Calculated properties

| crystal | space group | case | functional | density of states within about 0.4 eV of the Fermi level [states/eV per atom] |
|---|---|---|---|---|
| β-Nb2C | P-31m | W substituting for Nb, 1 in 18 | mBEEF | 0.417 |
| Zr5S2 | P-1, triclinic | point defect H_i^{0}, 28-site supercell | GFN1-xTB (tight binding) | 2.860 |
| PdAgO3 | Cmmm, orthorhombic | - | HSE06 | 0.283 |
| SrRhGa6 | P4/mmm, tetragonal | point defect V_Ga^{0} (5-fold site), 32-site supercell | LDA | 0.402 |